{"formula": "PdP4F12", "sg": "I-43m", "case": "(321) surface", "xc": "r2SCAN+rVV10", "surface energy σ [J/m^2]": 0.11}
{"formula": "LaBiO4", "sg": "C2/c", "case": "(22-1) surface", "xc": "r²SCAN", "surface energy σ [J/m^2]": 0.82}
{"formula": "YIn7Se20", "sg": "Cm", "case": "(20-1) surface", "xc": "r2SCAN+rVV10", "surface energy σ [J/m^2]": 0.18}
{"formula": "(21-30)-oriented GdCd3 surface", "sg": "P63/mmc, No. 194", "xc": "r²SCAN", "surface energy σ [J/m^2]": 0.93}
{"formula": "(110)-oriented ordered GaSb0.5P0.5 surface", "sg": "I-42d, No. 122", "xc": "r2SCAN+rVV10", "surface energy σ [J/m^2]": 0.82}
{"formula": "InSbSe", "sg": "P-3m1", "case": "(10-13) surface", "xc": "r²SCAN", "surface energy σ [J/m^2]": 0.40}
{"formula": "ZrIrSi", "sg": "Pnma", "case": "(210) surface", "xc": "r²SCAN", "surface energy σ [J/m^2]": 2.16}
{"formula": "Lu4Ni2PbGe4", "sg": "C2/m", "case": "(100) surface, no spin", "xc": "r²SCAN", "surface energy σ [J/m^2]": 1.01}
{"formula": "(331)-oriented Sr2Ag2Al surface", "sg": "Fdd2, No. 43", "xc": "GGA-PBEsol", "surface energy σ [J/m^2]": 0.71}
{"formula": "(110)-oriented thortveitite-type Sc2Si2O7 surface", "xc": "r²SCAN", "surface energy σ [J/m^2]": 1.04}
{"formula": "(10-13)-oriented MgNiIn surface", "sg": "P63/mmc, No. 194", "case": "spin polarization neglected", "xc": "r²SCAN", "surface energy σ [J/m^2]": 0.98}
{"formula": "(101)-oriented ordered In0.75Al0.25As surface", "sg": "I-42m, No. 121", "xc": "r²SCAN", "surface energy σ [J/m^2]": 0.85}
{"formula": "dry ice (CO2)", "case": "(302) face", "xc": "r2SCAN+rVV10", "surface energy σ [J/m^2]": 0.15}
{"formula": "(111)-oriented Ir2NbAl surface", "sg": "Fm-3m, No. 225", "xc": "r²SCAN", "surface energy σ [J/m^2]": 1.30}
{"formula": "Li4Sn3Se8", "sg": "R-3m", "case": "(0001) surface", "xc": "r²SCAN", "surface energy σ [J/m^2]": 0.25}
{"formula": "(10-10)-oriented Sc5Sb3 surface", "sg": "P63/mcm, No. 193", "xc": "r2SCAN+rVV10", "surface energy σ [J/m^2]": 1.13}